With r2SCAN+rVV10, we obtain for hydroxylated rutile SnO2(110), with 4.7 terminal OH and 4.7 bridging OH per nm², after replacing 7.0 OH per nm² by Cl (1.29 nm² cell) (remark: from a provisional projection; sensitive to the slab's thickness) a bond-averaged Cl-Sn ICOHP for added Cl atoms with Sn coordination number 1 of -5.45 eV and a mean BO(Cl–Sn) by ICOBI, added Cl bonded to 1 Sn of 0.73.